DFT results

PBEsol predicts that trigonal Mo₃TiCN₃ (space group No. 156) ((0001)-plane biaxial strain: -0.8%) has a volume per atom of 9.7 A^3/atom.

PBE predicts that cubic NbTiLaKO₆ (space group No. 216) (ε = +1.6% along [111], all other strain components zero) has a density of states within about 0.2 eV of the Fermi energy of 0.204 states/eV per atom.